## Pd₃NiSn₂Sb₆ (R3̄, rhombohedral)
MACE-MPA-0 (machine-learned potential) results
remark: without LO-TO splitting
ω_max(Γ): 207 1/cm

## MgGeZn2O4 (I-42m)
MACE-MPA-0 (machine-learned potential) results
remark: without LO-TO splitting
ω_max(Γ): 484 1/cm

## C₆H₁₂N₂O₄Sn (C2/c, monoclinic)
rVV10 results
remark: without LO-TO splitting
ω_max(Γ): 3081 1/cm

## Ag₂SiSSe₂ (Cmc2₁, orthorhombic)
PET-OMAD-S (machine-learned potential) results
remark: without LO-TO splitting
ω_max(Γ): 459 1/cm

## WLi₆ (Fm3̄m, cubic)
PBEsol results
remark: doubtful: a missing or small moment may come from starting with too little spin, or none; without LO-TO splitting
ω_max(Γ): 414 1/cm

## Pd₅Pt (P6̄2m, hexagonal)
HSE06 results
remark: without LO-TO splitting
ω_max(Γ): 205 1/cm

## ordered Hg₀.₆Zn₀.₄Se (Cm, monoclinic)
Stillinger-Weber (force field) results
remark: without LO-TO splitting
ω_max(Γ): 313 1/cm

## CoAg5 (P4/mmm)
EAM (force field) results
remark: without LO-TO splitting
ω_max(Γ): 216 1/cm

## Zr₂IrNi₃ (R3̄m, rhombohedral)
PET-OMat-S (machine-learned potential) results
remark: without LO-TO splitting
ω_max(Γ): 325 1/cm

## NiGa₂ (P4/mmm, tetragonal)
MACE-MPA-0 (machine-learned potential) results
remark: without LO-TO splitting
ω_max(Γ): 255 1/cm

## Ti₅In₃ (Cmmm, orthorhombic)
PET-OMAD-S (machine-learned potential) results
remark: without LO-TO splitting
ω_max(Γ): 257 1/cm

## C₈H₁₀N₂Se₆ (P1, triclinic)
rVV10 results
remark: without LO-TO splitting
ω_max(Γ): 3124 1/cm